First-principles data

iron molybdenum fluoride FeMoF6 (space group Imma), transition: Curie | HSE06 fit to orders | mean-field Curie temperature from HSE06 energy mapping 194 K | Curie–Weiss temperature Θ_CW from a spin-model fit to HSE06 energies of magnetic orders -363 K